| Compound | Symmetry | Functional | Result |
|---|---|---|---|
| Ba$_{3}$As$_{2}$O | Pbam, #55 | r2SCAN+rVV10 | hole effective mass along the b axis 0.36 m0; m$_{h}$* along a 0.44 m0; m*$_{h}$,∥c 2.2 m0 |
| Ca$_{2}$EuBi$_{2}$ | P-3m1, #164 | r2SCAN+rVV10 | hole eff. mass (ab plane) 11 m0; m*$_{h}$,∥c 29 m0 |
| Mg$_{3}$SeS$_{2}$ | Cc, #9 | r2SCAN | hole effective mass perpendicular to the ab plane 0.80 m0; m$_{h}$* along a 3.0 m0; hole effective mass along the b axis 6.2 m0 |
| Rb2BaCr2O8 | R-3m | r2SCAN | hole eff. mass (ab plane) 3.1 m0 |
| CsAgOsBr$_{6}$ | P312, #149 | r2SCAN+rVV10 | hole eff. mass (ab plane) 2.8 m0 |
| SrRu(PO$_{4}$)$_{2}$ | C2/m, #12 | r2SCAN | hole effective mass at 2 degrees from the crystallographic c direction 5.5 m0; hole effective mass along the b axis 7.2 m0; m* of holes at 2° from the normal to (100) 29 m0 |
| CH3O3PSn | P21/c | r2SCAN+rVV10 | hole effective mass at 5 degrees from the direction perpendicular to the ab plane 1.6 m0; hole eff. mass (5° from a) 9.3 m0; hole effective mass along the b axis 14 m0 |
| Ca2LaTaO6 | Pc | r2SCAN | hole effective mass along a direction 5° from [10−1] 3.3 m0; hole effective mass along the b axis 4.6 m0; m* of holes at 25° from the normal to (100) 9.5 m0 |
| Li$_{2}$PtBr$_{6}$ | P-31m, #162 | r2SCAN+rVV10 | hole eff. mass (ab plane) 2.6 m0; m*$_{h}$,∥c 1.4 m0 |
| MnVF5 | Immm | r2SCAN+U | m*$_{h}$,∥c 7.0 m0 |
| RbCo(SeO$_{4}$)$_{2}$ | P-1, #2 | r2SCAN+U | m$_{h}$* (2° from b) 4.2 m0; hole effective mass along a direction 14° from [101] 5.4 m0; m* of holes at 21° from the normal to (100) 8.2 m0 |
| C16H14S2 | P-1 | r2SCAN+rVV10 | hole eff. mass (5° from a) 1.9 m0; hole effective mass along a direction 18° from [011] 10 m0; hole effective mass at 21° from the normal to the ac plane 20 m0 |